triclinic Li5Cr3(PO4)4 (space group P1)
functional: r²SCAN+U
net magnetization: 0.12 T

HfRu4Zn2Ge (space group P4/mmm)
functional: DFT-r2SCAN
net magnetization: 0.11 T
electron spin polarisation at εF: -29 %

NaIn2TiI6 (space group P1)
functional: r²SCAN+U+rVV10
net magnetization: 0.031 T

tetragonal Sc2HfZn3 (space group P4/mmm)
functional: DFT-r2SCAN
net magnetization: 0.052 T
electron spin polarisation at εF: 13 %

orthorhombic Mn2TeSe2 (space group Immm)
functional: DFT-r2SCAN
net magnetization: 0.79 T
electron spin polarisation at εF: 100 %

monoclinic Cr(SO4)2Cl (space group C2/m)
functional: r²SCAN+U+rVV10
net magnetization: 0.048 T
electron spin polarisation at εF: -28 %

monoclinic Sc3Mg6Ag (space group P21/m)
functional: DFT-r2SCAN
net magnetization: 0.048 T
electron spin polarisation at εF: 17 %

triclinic Lu6IrBr10 (space group P-1)
functional: r²SCAN+rVV10
net magnetization: 0.023 T